Computed values

platinum diselenide, two-dimensional (2D) nanosheet, biaxial strain ε∥ = +2.4% / GFN1-xTB (tight binding) / calculated smallest direct gap 1.051 eV
Cd2SSe (space group P-4m2), +3% biaxial strain in the (001) plane / RPBE / calculated smallest direct gap 0.681 eV
titanium dioxide (space group P4_2/nmc), fixed ZrO2 cell / DFT-HSE06 / calculated smallest direct gap 3.374 eV [experimental value: unstrained TiO2 (anatase, I41/amd): smallest direct gap 3.5 eV]
scandium nitride (space group P6_3/mmc) / DFT (LDA) / calculated smallest direct gap 0.949 eV [experimental value: ScN (rock-salt, Fm-3m): smallest direct gap 2.1 eV]